Simulation summary

Within r2SCAN, Ti-site Ni in anatase (titania) (spin magnetic moments of 2 and 1 μB in charge states +2 and +1, respectively) (remark: the same atoms are lower as another defect; one charge would lose its carrier to a band; the host also self-traps holes; from an extrapolated curve; such barriers missed their lab check, and real ones can be far lower) is found to have an E_b,p (classical, CC diagram, q = +1 before capture) of 0.22 eV and a Marcus barrier for valence-band hole capture by the +1 charge state of 0.20 eV. Within HISS, the Ga–vacancy complex (Ga_{In}–V_{In}) in bixbyite indium(III) oxide [Ia-3] (In sites with 6 O ligands, mean bond length 2.19 Å, and 6 O ligands, mean bond length 2.19 Å, net spin moment 3 μB when the charge is +2 and 2 μB when it is +1) (remark: the same atoms are lower as another defect; from an extrapolated curve; such barriers missed their lab check, and real ones can be far lower) is found to have a classical barrier to electron trapping by the defect in charge state +2, from configuration-coordinate curves of 0.28 eV.